DFT (PBEsol) predicts that C1 S1 Sc2 (P-4m2) has a minimum optical phonon frequency ω_min at the Γ point (imaginary modes negative) of 134.5 cm⁻¹. MACE-MPA-0 (machine-learned potential) gives Ta6W5Al (Immm) a minimum optical phonon frequency ω_min at the Γ point (imaginary modes negative) of 98.92 cm⁻¹.